Computed values

RPBE//rev-vdW-DF2 gives the reaction N2H4* → 2 NH2* on Ru(0001) precovered with 11.8 F per nm² (1.02 nm² cell) (remark: not checked against measurements) a reaction energy (each species adsorbed separately) of 0.63 eV.